Calculated properties

[r2SCAN meta-GGA] TaBeB [P6₃/mmc, no. 194]: current spin polarization P (majority minus minority) = 0.00 %, smallest unscreened plasma frequency for any polarisation direction = 2.87 eV, ω_p (maximum over directions) = 2.93 eV, ρλ product = 39.0 10⁻¹⁶ Ω m², minimum ρλ over the transport axes = 37.5 10⁻¹⁶ Ω m², resistivity–mean free path product along the least favorable axis = 39.8 10⁻¹⁶ Ω m²
[r2SCAN meta-GGA] KBaBiHgO6 [F-43m]: current spin polarization P (majority minus minority) = 0.00 %, smallest unscreened plasma frequency for any polarisation direction = 3.05 eV, ω_p (maximum over directions) = 3.05 eV, ρλ product = 26.1 10⁻¹⁶ Ω m², minimum ρλ over the transport axes = 26.1 10⁻¹⁶ Ω m², resistivity–mean free path product along the least favorable axis = 26.1 10⁻¹⁶ Ω m²